Computed values

We ran r2SCAN on ordered Ge₀.₁₂₅Si₀.₈₇₅ (R3̄m, rhombohedral) (+2.4% biaxial (0001) strain at constant perpendicular cell length) and found that its density of electronic states g(E) within roughly 0.2 eV on either side of the Fermi level is 0.431 states/eV per atom, its E_strain is 13.59 meV per atom and its direction-averaged in-plane stress σip (positive for tension) is 3.995 GPa.
When Al₄Pd₅Y (P4/mmm, tetragonal) (-0.75% uniaxial strain parallel to [100]) is calculated with HSE06 (remark: doubtful: differences from other cells or methods may come from unequal k-meshes, smearings or other settings), the E_strain is 0.137 meV per atom and the stress along the uniaxial loading direction (positive for tension) is -0.405 GPa.
When Bi₂RuKO₆ (R3, rhombohedral) (-3.6% isotropic strain within the (0001) plane) is calculated with r2SCAN, the density of electronic states g(E) within roughly 0.2 eV on either side of the Fermi level is 0.338 states/eV per atom, the spin polarisation of the electronic states near the Fermi level is -38.49 % and the maximum spin magnetic moment on a single atom is 1.711 Bohr magnetons.
We ran vdW-DF3-opt2 on TlMg₅Ag₄ (P4/mmm, tetragonal) (+4.5% biaxial (001) strain at constant perpendicular cell length) and found that its density of electronic states g(E) within roughly 0.2 eV on either side of the Fermi level is 0.316 states/eV per atom.